Formula & Space group & Method & Remark & Calculated band gap E$_{g}$ [eV] \\
\hline
intermetallic RuCo$_{2}$ & P$\bar{3}$m1, no. 164 & LAK & not the ground state & 0.00 \\